DD-RSH-CAM predicts that Cr at an interstitial site in alpha-GeSe (space group Pnma) (remark: a lower state may be missing; a less sure level; may be too deep; less sure for a partly filled d or f shell; this method missed its lab check) has a donor level (+1/0) above Ev of 1.14 eV and a donor level (+1/0) below Ec of 0.16 eV.
RPBE//rev-vdW-DF2 gives hydrogen loss from EtCp on Mo(110) (EtCp_ad → cyclo[C(CH2CH2)CHCHCHCH]_ad + H_ad) an activation energy from the adsorbed reactant of 0.99 eV.
TASK on r²SCAN geometries predicts that Si3Ge:As (P-4m2, 12.5% of Ge sites, [As] = 1.5×10²¹ cm⁻³) (ordered alloy, neutral dopants in a periodic supercell, undoped r2SCAN lattice parameters, without SOC) (remark: not checked against measurements) has an εF − εc for rigid undoped-host bands at matched electron concentration of 0.611 eV and a DOS at the Fermi level in the rigid-band approximation (undoped host, same electron density) of 6.1e+21 per eV per cm³.
r²SCAN predicts that strontium- and germanium-codoped wurtzite GaN, with 12.5% and 12.5% of cation sites occupied, respectively (cell and ions relaxed to zero stress, single Ga36Sr6Ge6N48 SQS cell) (remark: not checked against measurements) has a piezoelectrically stiffened longitudinal sound velocity along the c axis of 7.15 km s⁻¹.
optB88-vdW//rev-vdW-DF2 predicts that surface-bound SiHOH on silicon-terminated Mo5Si3(110) (remark: the same calculation in rev-vdW-DF2 missed its lab check) has a formation energy referenced to gas-phase H2O, SiH4 and H2 of -1.62 eV.
PBE0-D3(BJ)/SMD//B3LYP-D4 predicts that the aqueous reaction HF + InCl2(SbH2)(H2O) → InFCl2(H2O) + SbH3 (undissociated molecules at 1 mol/L in pure water, no explicit solvent) (remark: checked against only a few measurements; the continuum hydrates HF too weakly) has a change in Gibbs energy on reaction at 25 °C of 44.8 kJ mol⁻¹.
PBEsol ΔSCF on r²SCAN geometries gives interstitial H next to interstitial O in diamond cubic Si (space group Fd-3m) (charge -1, atom: Si with 4 Si at 2.32 to 2.35 Å and 1 O at 2.99 Å, 2.7 Å from the defect) (remark: such values missed their lab check; one k-point can split like atoms by about 0.3 eV; the frozen core may make Si's shifts 10 to 20% too large) a change in silicon 2p binding energy from its perfect-crystal value of -0.71 eV.
rev-vdW-DF2 gives one Ti atom on a free-standing trigonal-prismatic (1H) TaS2 monolayer lacking one S atom in the upper face and the S atom directly beneath it (remark: the same calculation in r2SCAN+rVV10 missed its lab check) a binding strength at the deepest site, measured from the isolated atom (positive if bound) of 6.12 eV, an energy of the transition state for crossing the sheet, with the free atom as zero of -3.29 eV, an energy relative to bulk Ti at its deepest site of -0.73 eV, a saddle-point energy for Ti permeation through the sheet, relative to bulk Ti of 2.09 eV, an energy relative to an adatom on the pristine sheet at its deepest site of 0.47 eV and a ΔETS for passing through the sheet (ref. adatom on pristine sheet) of 3.29 eV.
LAK on r²SCAN geometries predicts that an O atom (bonded to 3 In and 1 Ga; 3.30 Å from the defect) at interstitial H (charge +1; as a hydroxyl; nearest metals In at 2.5 Å, In at 2.7 Å, Ga at 2.7 Å, Ga at 2.9 Å and In at 3.1 Å) in am-InGaZnO4 (remark: such values missed their lab check; a learned potential made the glass) has a ¹⁷O QCC (C_Q) of 2.61 MHz.
r²SCAN-D4//ωB97X-D3(BJ) gives the gas-phase dissociative ionization e⁻ + SiH3(vinyl) → SiH2(vinyl)⁺ + H + 2 e⁻ (remark: not checked against measurements) a thermochemical reaction threshold ΔE(0 K) of 10.94 eV.
transition-state theory on r²SCAN-D4//PBE0-D3(BJ) gives the gas-phase reaction RuF3 + H2 → RuHF2 + HF (remark: not checked against measurements; oxidative addition wasn't searched) a log10(k′/s⁻¹), with k′ the pseudo-first-order rate constant at 100 Pa co-reactant and 200 °C of -0.1, a log10(k′/s⁻¹), with k′ the pseudo-first-order rate constant at 100 Pa co-reactant and 300 °C of 0.6 and a log10(k′/s⁻¹), with k′ the pseudo-first-order rate constant at 100 Pa co-reactant and 400 °C of 1.1.
r²SCAN gives an O atom (bonded to 3 In; to 3 In and 1 Zn without the defect; 2.70 Å from the defect) at an O vacancy (charge +2; the missing O was bonded to 2 In and 1 Zn; nearest metals Zn at 2.0 Å, In at 2.4 Å, In at 2.6 Å, In at 3.1 Å and Zn at 3.1 Å) in amorphous mixed oxide of indium, gallium and zinc in the atomic proportions 4:2:3 (remark: not checked against measurements; a learned potential made the glass; without the cell's charged background, about 0.2 eV higher per unit of positive charge; with the core hole its sign may differ) an initial-state O 1s core-level shift (CLS) from the mean O binding energy in the defect-free film of 0.23 eV and an O 1s binding energy shift in the initial-state approximation, relative to the same atom without the defect of 0.40 eV.
rev-vdW-DF2 predicts that N2O on O-precovered Ru(0001) (quarter monolayer, hcp hollows, 2×2 periodicity) (molecularly adsorbed at 0.99 per nm²) (remark: not checked against measurements; at best metastable, as a reacted form is lower in r2SCAN+rVV10) has a ΔE_ads (negative means binding) of -0.77 eV.
PW6B95-D3(BJ)//ωB97X-D3(BJ) gives the gas-phase silylation Si(CH3)3(N(CH3)2) + SiH4 → CH3N(CH3)Si(CH3)2SiH3 + CH4 (remark: not checked against measurements) a H(TS) − H(separated reactants) at 298 K on the singlet (S = 0) surface of 289.6 kJ mol⁻¹.
PBE0-D3(BJ) gives the gas-phase reaction SnBr3 → SnBr2 + Br a reactant Sn-Br distance to the leaving group of 2.489 Å, a summed Wiberg-Mayer bond order to the departing ligand of 0.93, a relaxed bond force constant k_relaxed for the bond that dissociates of 167 N/m, a Q_Bader(L), L = leaving ligand, reactant geometry of -0.45 e and a De (frozen fragment geometries) of 171 kJ mol⁻¹.
transition-state theory on ωB97M-V//r²SCAN+rVV10 gives dicarbonyl(methylcyclopentadienyl)(nitrosyl)molybdenum adsorbed on a full inhibitor layer of bis(dimethylamino)dimethylsilane (bound by SiMe2(NMe2)2 + H* → SiC4H12N* + C2H7N; 1.8 per nm²) on amorphous Al2O3 with 7.2×10¹⁴ OH/cm² (1.11 nm² of surface per supercell) (remark: not checked against measurements; one patch of a glass that a learned potential made; the slab has a lower form; with estimated vibrations) an Ea(molecular desorption, 250 °C) in the Arrhenius rate law of 0.60 eV, a log10 of the rate constant for non-dissociative desorption in s⁻¹ at 150 °C of 10.8, a log10 of the rate constant for non-dissociative desorption in s⁻¹ at 250 °C of 12.1 and a log10 of the rate constant for non-dissociative desorption in s⁻¹ at 350 °C of 13.1.
harmonic transition-state theory on r²SCAN+rVV10//rev-vdW-DF2 gives CH3CH(CH2)NCHCNCCH2* decomposition to CH3CH(CH2)NCHCNC* + CH2* on an Ni-terminated δ-Ni2Si(100) slab with axes labelled so that b < a < c (remark: the same calculation in rev-vdW-DF2 missed its lab check on barriers) a log10 of the forward rate constant in s⁻¹ at 200 °C of 0.2, a log10 of the forward rate constant in s⁻¹ at 300 °C of 2.4, a log10 of the forward rate constant in s⁻¹ at 400 °C of 4.0 and a log10 of the reverse rate constant in s⁻¹ at 300 °C, per site at unit coverages of 5.4.
HSE06 predicts that a substitutional B impurity at the Si site in zinc-blende Ge0.5Si0.5 (ordered model, q = -1) has a B self-force constant (same in all directions) of 12.3 eV/Å².
RPBE predicts that a single Ir adatom on Ir(111) with a quarter monolayer of N (remark: the same calculation in r2SCAN+rVV10 missed its lab check on metal adatoms; the added element's arrangement is assumed) has an adatom binding energy relative to the free atom (negative = bound) of -5.322 eV.
r²SCAN+rVV10 gives the reaction N-H* + Mo(C6H6)2 → N-Mo(C6H6)(C6H6·H)* on β-Si3N4(0001) surface terminated with 6.0 OH nm⁻² and 6.0 NH nm⁻² (1.50 nm² of surface per supercell) (remark: not checked against measurements; a structure isn't fully relaxed; the path runs on past a lower product; the path was followed in a higher electronic state; the slab has a lower form) an energy change of reaction from isolated reactants to adsorbed products of 1.62 eV.
r²SCAN+rVV10 predicts that the reaction In* + 3 F* + 2 HCOOH(g) → In vacancy + InF(HCOO)2(g) + 2 HF(g) at a top In atom (originally bonded to 3 O and 3 F) on surface-fluorinated bixbyite In2O3(111) (F coverage: 3.4 atoms/nm²) (periodic surface cell, 1.78 nm² in area) (remark: this method missed its lab check on which materials etch) has an overall reaction energy per atom removed of 5.52 eV.
r²SCAN predicts that a substitutional Mg impurity at the Ga site complexed with F at an interstitial site in wurtzite GaN (space group P63mc) (charge -2, atom: Mg with 1 F at 1.88 Å and 4 N at 2.05 to 2.14 Å, part of the defect) has a ground-state Bader charge of Mg of 1.64 e.
PBEsol + Boltzmann transport with a constant mean free path predicts that Ni3Ti-type TiPt3 (cell and coordinates from the r²SCAN meta-GGA) (remark: the same calculation in r2SCAN missed its lab check) has a 295 K Hall concentration (unsigned, from the mean Hall coefficient) of 0.296 ×10²² cm⁻³ and a ratio of Hall mobility to mean free path (in nm) at 295 K of 3.18 cm2/V·s.
optB88-vdW//rev-vdW-DF2 gives the step RuO(OH)* + H* → RuO* + H2O* on the Ru/Si-terminated (110) facet of RuSi in the CsCl structure (remark: this method puts whole depositions too far uphill) a reaction energy at infinite separation of the adsorbed species of 0.51 eV.
DD-PBE0 predicts that substitutional N on the O site in amorphous In-Ga-O (In:Ga = 1:1) (at the oxygen site bound to gallium at 1.90 and 1.92 Å and to indium at 2.24 Å before defect formation) (remark: a learned potential made the glass; not checked against measurements, and a related check on crystals missed; a single hole may be bound too weakly; one site in one model; may include the glass's own relaxation) has an acceptor level (0/-1) below Ec of 1.27 eV and an acceptor level (0/-1) above Ev of 2.30 eV.
PBE0-D3(BJ) predicts that the gas-phase reaction Ga(iPrCp) → Ga + iPrCp has a shortest Ga-C separation between the reactant's central atom and its leaving ligand of 2.402 Å, a longest Ga-C(leaving ligand) distance in the reactant geometry of 2.428 Å, a summed Wiberg-Mayer bond order to the departing ligand of 1.29, a Q_Bader(L), L = leaving ligand, reactant geometry of -0.49 e and a De (frozen fragment geometries) of 370 kJ mol⁻¹.
r²SCAN+rVV10 predicts that an m-Hf0.5Zr0.5O2 (-101) slab in vacuum (P21/c, 8 cation layers) (Hf and Zr on alternate atomic planes, top and bottom surfaces each with 1 × (2 Cl in place of one O) per 35 Å² cell) (remark: not checked against measurements; the k-mesh can miss a band edge) has an ionisation potential averaged over the two faces of 8.40 eV, an E_vac − E_CBM averaged over both faces of 4.59 eV and a calculated E_gap (counting any surface states) of 3.80 eV.
DD-r²SCAN predicts that Cu_i migration in zinc-blende InP (path: the lowest for long-range travel, charge +1) (remark: the same calculation in r2SCAN missed its lab check) has a ΔVm (> 0 if the migration barrier rises under compression) of -1.2 Å3, a biaxial strain sensitivity of the activation energy for migration, (001) plane, tension positive of 5 meV/%, a minimum strain derivative of the migration barrier over orientations, uniaxial stress along [110] (tensile strain positive) of -12 meV/% and a max. dE_m/dε over orientations (uniaxial stress ∥ [110], tensile ε > 0) of 16 meV/%.
scalar-relativistic r²SCAN gives a free pair of neutral cobalt and palladium atoms (spin-polarized (unrestricted), lowest state found) a spin-squared expectation value ⟨S²⟩ at 1.3 Å of 3.76, a spin-squared expectation value ⟨S²⟩ at 1.4 Å of 3.76, a spin-squared expectation value ⟨S²⟩ at 1.5 Å of 3.76, a spin-squared expectation value ⟨S²⟩ at 1.6 Å of 3.77, a spin-squared expectation value ⟨S²⟩ at 1.8 Å of 3.77 and a spin-squared expectation value ⟨S²⟩ at 2 Å of 3.78.
r²SCAN+rVV10 predicts that a free-standing (211) film of 3 cation layers cut from antipolar orthorhombic (Pbca) HfO2 (indexed on a 10.0 × 5.2 × 5.0 Å cell, bare) (remark: not checked against measurements) has a mean bond distance from surface O to its 2 nearest-neighbor cations of 1.99 Å, an avg. Bader charge of surface O (CN = 2) of -1.25 e, a mean bond distance from surface O to its 3 nearest-neighbor cations of 2.15 Å, an avg. Bader charge of surface O (CN = 3) of -1.33 e, a mean bond distance from surface O to its 4 nearest-neighbor cations of 2.17 Å and an avg. Bader charge of surface O (CN = 4) of -1.34 e.
HSE06 on r²SCAN geometries predicts that a Zn atom (bonded to 4 O at 1.93 to 2.15 Å) in amorphous In-Ga-Zn oxide (In:Ga:Zn = 3:1:2) (defect-free, quenched sample 3) (remark: such values missed their lab check; a learned potential made the glass) has a ⁶⁷Zn NQCC (C_Q) of -29.0 MHz.
r²SCAN gives an O atom (bonded to 2 Ga and 1 Zn; 2.71 Å from the defect) at an O vacancy holding two H (charge 0; as two H on metals; the missing O was bonded to 1 Ga and 3 Zn; nearest metals Ga at 1.8 Å, Zn at 2.0 Å, Zn at 2.2 Å, Zn at 2.2 Å and Ga at 3.0 Å) in amorphous mixed oxide of indium, gallium and zinc in the atomic proportions 1:3:2 (remark: not checked against measurements; a learned potential made the glass; with the core hole its sign may differ) an initial-state O 1s core-level shift (CLS) from the mean O binding energy in the defect-free film of 0.38 eV and an O 1s binding energy shift in the initial-state approximation, relative to the same atom without the defect of 0.29 eV.